[r2SCAN+U] Zr2AlFeCa3SiO12 [I-42d]: electrons per atom (filled shells, Fe 3d) = 5.7, band centre from the valence band top (filled shells, Fe 3d) = -4.93 eV, electrons per atom (filled shells, Al 3p) = 0.7, band centre from the valence band top (filled shells, Al 3p) = -3.24 eV, electrons per atom (filled shells, Zr 4d) = 1.8, band centre from the valence band top (filled shells, Zr 4d) = -3.28 eV
[r2SCAN+rVV10] NiBa2As3 [Fmmm]: electrons per atom (filled shells, Ba 5p) = 6.0, band centre from the Fermi level (filled shells, Ba 5p) = -13.35 eV, electrons per atom (filled shells, Ni 3d) = 9.0, band centre from the Fermi level (filled shells, Ni 3d) = -1.59 eV, electrons per atom (filled shells, As 4s) = 1.8, band centre from the Fermi level (filled shells, As 4s) = -10.57 eV
[DFT-r2SCAN] GdBaLiO3 [Cmcm]: electrons per atom (filled shells, O 2p) = 5.2, band centre from the valence band top (filled shells, O 2p) = -1.39 eV
[DFT-r2SCAN] Bi2MoSc6 [P-62m]: electrons per atom (filled shells, Bi 6p) = 4.1, band centre from the Fermi level (filled shells, Bi 6p) = -3.06 eV